DFT results

1. sinoite (disilicon dinitride oxide), vacancy on the oxygen sublattice (V_O), charge -1, spin 1/2, about C1 symmetry, nucleus: Si with 1 O at 1.63 Å and 3 N at 1.72 to 1.74 Å, 4.85 Å from the atom with the most spin: PBEsol on HSE06 geometries spin density integrated over the atom's Voronoi cell 0.012 electrons
2. the transition state of the gas-phase ligand exchange Pt(CH2CHCH2)2 + Zn(C2H5)2 → Pt(CH2CHCH2)(C2H5) + Zn(CH2CHCH2)(C2H5), singlet path: ωB97X-D3(BJ) magnitude of the imaginary wavenumber 92 cm⁻¹, additional inter-reactant Pt–Zn bond distance 2.47 Å, Pt-Zn Mayer bond order (extra bond between the reactants) 0.18, additional inter-reactant C–Zn bond distance 2.84 Å, C-Zn Mayer bond order (extra bond between the reactants) 0.13, net charge of the first reactant fragment from Hirshfeld population analysis 0.07 e
3. gas-phase dissociation Zr(NMe2)2(OH)⁻ → Zr(NMe2)2 + OH⁻: ωB97M-V//ωB97X-D3(BJ) (remark: not checked against measurements; a ground state's spin is unsure; spin-contaminated) dissociation energy at 0 K 4.03 eV
4. reaction [Cu(HO2)(H2O)4]⁺ + HO2⁻ ⇌ [Cu(HO2)2(H2O)3] + H2O in water, ligand, in any protonation state: peroxide: r2SCAN-D4/SMD//B3LYP-D4 with 12 explicit outer waters (remark: the same calculation in ωB97M-V/SMD missed its lab check; the method's mean absolute error on like measurements is 1.9 log units) log₁₀ K_bind (25 °C) 4.3
5. gas-phase reaction W(CO)5(PF3) → W(CO)4(PF3) + CO: PBE0-D3(BJ) r(W-C), leaving ligand, reactant geometry 2.046 Å, total Wiberg-Mayer bond order to the dissociating ligand 0.83, compliance-based force constant of the bond that breaks 245 N/m, QTAIM charge of the leaving ligand in the reactant -0.26 e, electronic bond dissociation energy without fragment relaxation 226 kJ/mol
6. wurtzite Al0.67Sc0.33N with O on 12.5% of the anion sites and compensating vacancies on 4.17% of the cation sites, stress-free, one quasi-random Al30Sc16N42O6 cell: r²SCAN ε_⊥(0) relative to c at fixed strain 9.09, clamped static relative permittivity along the c axis 12.95
7. a 6-atom Ir cluster on bare α-Al2O3(0001), lowest form found, unreacted with the surface: rev-vdW-DF2 (remark: the same calculation in r2SCAN+rVV10 missed its lab check) binding energy per atom relative to isolated adatoms (positive = bound) 2.86 eV, E_(N−1) + E_1 − E_N (adsorbed clusters and isolated adatom) 3.93 eV, energy per atom relative to the bulk metal 2.50 eV, E_b/n relative to isolated gas-phase atoms (positive = bound) 5.21 eV, ΔE of fission into supported clusters of size 4 and 2 3.91 eV, ΔE of fission into supported clusters of size 3 and 3 4.44 eV
8. HfO2 (hafnium dioxide), Hf primary knock-on atom (PKA), monoclinic baddeleyite structure, axes a < b < c, β = 99°, bonded to 7 O, 192-atom cell at 0 K, kicked along [1 0.27 -0.19], 39° from pointing at a bonded neighbour, on a line that passes 0.9 Å from the O atom 4.3 Å ahead: r2SCAN molecular dynamics (remark: this method missed its lab check in oxides; may be off, as a trajectory didn't conserve energy well; the damage lies in a narrow window, as a stronger kick left none; from the kinematics of one head-on collision with a free atom) minimum incident Xe ion energy to transfer the threshold displacement energy (any surviving defect) 11.7 eV, knock-on threshold E_th (incident electron energy, any stable defect) 588 keV
9. Si(110) at 1 ML H coverage (one H on every top-layer Si), reaction Si-H* + aniline → Si-NHPh* + H2, 1.25 nm² slab cell, gas phase at 10 Pa: transition-state theory on ωB97M-V//r2SCAN+rVV10 (remark: r2SCAN+rVV10 missed its lab check on sticking probabilities; with estimated vibrations) log10 of the site-normalized net reaction rate in s⁻¹ at 150 °C, with competing channels neglected -22.0, log10 of the site-normalized net reaction rate in s⁻¹ at 250 °C, with competing channels neglected -18.0, log10 of the site-normalized net reaction rate in s⁻¹ at 350 °C, with competing channels neglected -15.2, log10 of the site-normalized net reaction rate in s⁻¹ at 450 °C, with competing channels neglected -13.2
10. reaction MoH2Cp2* → MoH2(Cp)* + (Cp)* on Mo(110) precovered with 1.7 (Cp) per nm², periodic surface cell of 1.75 square nanometres: harmonic transition-state theory on optB88-vdW//rev-vdW-DF2 (remark: the same calculation in rev-vdW-DF2 missed its lab check on clean surfaces' barriers; the barrier may be far too high, as the path may not begin at the reactant's lowest pose; may be too fast, as any rise to the separated fragments isn't counted) log10 of the forward rate constant in s⁻¹ at 200 °C 3.1, log10 of the forward rate constant in s⁻¹ at 300 °C 4.8, log10 of the forward rate constant in s⁻¹ at 400 °C 6.1, log10 γ (reaction probability per gas-phase collision with the surface, no blocking by the layer, 300 °C) 0.0
11. ZnO (P63mc) with Zr on 6.25% of the Zn sites (2.6×10²¹ cm⁻³), periodic array of neutral dopants, at the undoped r2SCAN lattice, no spin-orbit coupling: r²SCAN (remark: the same calculation in HSE06 missed its lab check) Burstein–Moss shift ΔE_BM (undoped host, rigid bands, same electron concentration) 2.746 eV, optical mass m_opt of the unperturbed host bands filled to the same electron concentration 0.706 mₑ, unscreened plasmon energy of the undoped host at matched electron density in the rigid-band approximation (RBA) 3.22 eV
12. a-Hf2Si2O5N2, reaction Si-N + H2O → Si-OH + H-N of one molecule with one Si-N bond, at one 1.69 Å bond picked as typical, with the attacked Si bonded to 3 O and 1 N, and the leaving N to 2 Si and 1 Hf at angles of 121° and 139° to the bond: r2SCAN+rVV10 (remark: a learned potential made the glass; the attacked bond doesn't fully break) calculated HOMO–LUMO gap of the transition-state cell at Γ 3.61 eV, calculated Γ-point electronic gap of the cell in the reaction's final state 3.49 eV
13. Ru (ruthenium metal) (space group P63/mmc), adsorbed F* on the (0001) facet, (01-19) vicinal surface, no reconstruction, A/B step alternation, avg. terrace width 10.5 Å, B step (close-packed edge, triangular microfacet), 1 F per 8.1 Å of step length: GGA-PBEsol (remark: not checked against measurements) step binding energy (most stable step site vs. most stable terrace site, positive if the step is favored) 0.43 eV, shift in step-edge energy per unit length for terrace-to-step transfer of fluorine -54 meV/Å, log₁₀(θ_step/θ_terrace) for the most favorable step and terrace sites in the dilute Boltzmann limit at 25 °C 7.3, log₁₀(θ_step/θ_terrace) for the most favorable step and terrace sites in the dilute Boltzmann limit at 200 °C 4.6, log₁₀(θ_step/θ_terrace) for the most favorable step and terrace sites in the dilute Boltzmann limit at 400 °C 3.2
14. non-crystalline Si3N4 with surface concentrations [NH2] = 4.3 nm⁻² and [NH] = 4.3 nm⁻², etch step (*N)Si(OH)3 + H2O(g) → *NH + Si(OH)4(g) (H2O breaking the last Si-N back bond; once the site has reacted with 2 H2O), Si center with bond distances of 1.62, 1.64 and 1.64 Å to O and 1.75 Å to N before reaction, 1.75 Å bond cleaved, 1.16 nm² simulation cell: HSE06-D3(BJ)//r2SCAN+rVV10 with a CCSD(T) cluster correction (remark: not checked against measurements; its edge-sharing tetrahedra may be unusually reactive; one patch of a glass that a learned potential made; one site of one small amorphous model; the surface is metastable, as it has a lower form) ΔE (separated reactants → separated products) 0.11 eV, final-state energy relative to the separated reactants (products still adsorbed) -1.05 eV, desorption energy E_des of the volatile product 1.16 eV
15. low-density amorphous structure of InGaZnO4 at 4.75 grams per cubic centimetre, Ga atom (bonded to 4 O; 3.30 Å from the defect) at an O vacancy (charge 0; the missing O was bonded to 3 In; nearest metals In at 1.9 Å, In at 2.1 Å, In at 2.4 Å, Ga at 3.3 Å and Ga at 3.6 Å): LAK on r2SCAN geometries (remark: such values missed their lab check; a learned potential made the glass; the sign means little, as η is near 1) nuclear quadrupole coupling constant C_Q of ⁷¹Ga 10.2 MHz
16. gaseous Ru(dmbd)(CO), name: carbonyl(2,3-dimethylbutadiene)ruthenium: binary-encounter-Bethe (BEB) theory on Hartree-Fock orbitals with an ωB97M-V threshold (remark: not checked against measurements; Hartree-Fock's electronic state may differ from DFT's) electron collisional ionisation rate coefficient in a Maxwellian plasma with kT_e = 2 eV 1.1e-15 m³/s, electron collisional ionisation rate coefficient in a Maxwellian plasma with kT_e = 3 eV 6.4e-15 m³/s, electron collisional ionisation rate coefficient in a Maxwellian plasma with kT_e = 5 eV 3.5e-14 m³/s, electron collisional ionisation rate coefficient in a Maxwellian plasma with kT_e = 10 eV 1.7e-13 m³/s
17. free-standing (001) slab of monoclinic (P21/c) Hf0.5Zr0.5O2 with 6 cation layers, Hf and Zr alternating plane by plane, 1 surface O swapped for 2 F apiece on each side of a cell of area 27 Å²: one-shot HSE06 on r2SCAN+rVV10 orbitals and geometries (remark: this method missed its lab check; the k-mesh can miss a band edge) ionisation energy from the bulk band edge (face with the higher vacuum level) 8.46 eV, bulk-referenced ionization potential on the side with the lower vacuum level 8.38 eV
18. hydrogen interstitial close to the amorphous HfO2/amorphous Al2O3 interface, amorphous HfO2 layer, 2.3 Å away from interface 2, bonded to 1 oxygen when the charge is +1 and to 2 hafnium when it is -1: TASK (remark: one site in one model; shallow levels aren't counted; its depth differs with its charge) lowest-formation-energy charge state with the Fermi level at the valence band edge of amorphous HfO2 1 e, equilibrium charge state at E_F = E_C in a-HfO2 -1 e
19. amorphous In-Ga oxide (In:Ga = 1:2), O atom (bonded to 2 In and 1 Ga; 1.99 Å from the defect) at an O vacancy (charge +2; the missing O was bonded to 4 In; nearest metals In at 2.0 Å, In at 2.2 Å, In at 2.5 Å, Ga at 3.2 Å and In at 3.5 Å): LAK on r2SCAN geometries (remark: such values missed their lab check; a learned potential made the glass; includes a lasting rearrangement of the glass) ¹⁷O quadrupole coupling constant (C_Q) 4.34 MHz
20. gaseous SiMe3(OMe): PBE0-D3(BJ) μ 1.01 D, HOMO energy level -7.61 eV, calculated ΔE_HOMO-LUMO 7.37 eV, zero-point energy (ZPE) 401.6 kJ/mol, molar entropy under standard conditions of pressure, 298 K 405 J/(mol K), harmonic frequency of the mode with the highest IR intensity 860 cm⁻¹
21. gaseous PtMe, name: methylplatinum: binary-encounter-Bethe (BEB) theory on Hartree-Fock orbitals with an ωB97M-V threshold (remark: not checked against measurements; its ionization threshold is unsure; Hartree-Fock's electronic state may differ from DFT's) electron collisional ionisation rate coefficient in a Maxwellian plasma with kT_e = 2 eV 4e-16 m³/s, electron collisional ionisation rate coefficient in a Maxwellian plasma with kT_e = 3 eV 2.9e-15 m³/s, electron collisional ionisation rate coefficient in a Maxwellian plasma with kT_e = 5 eV 1.7e-14 m³/s, electron collisional ionisation rate coefficient in a Maxwellian plasma with kT_e = 10 eV 7.9e-14 m³/s
22. Cl-covered Ge(111) with one adatom bound to each topmost Ge, etch step (*Ge)3GeCl + HF(g) → (*Ge)3GeF + HCl(g) (HF replacing Cl), lateral cell size: 1.25 nm²: HSE06-D3(BJ)//r2SCAN+rVV10 (remark: not checked against measurements) reactant adsorption energy (negative if bound) -0.13 eV, ΔE (separated reactants → separated products) 0.49 eV, final-state energy relative to the separated reactants (products still adsorbed) 0.25 eV, desorption energy E_des of the volatile product 0.24 eV
23. zinc-blende indium(III) phosphide, potassium-on-indium substitution (K_In): HSE shortest K–P separation, defect charge 0 2.94 Å, displacement of K from the lattice site in charge state 0 1.28 Å, shortest K–P separation, defect charge -1 2.80 Å, displacement of K from the lattice site in charge state -1 1.03 Å, shortest K–P separation, defect charge -2 2.85 Å, displacement of K from the lattice site in charge state -2 0.96 Å
24. gas-phase dissociative ionization e⁻ + MgMeCl → MgCl + CH3⁺ + 2 e⁻: CCSD(T)//ωB97X-D3(BJ) (remark: not checked against measurements) 0 K thermochemical threshold energy 12.55 eV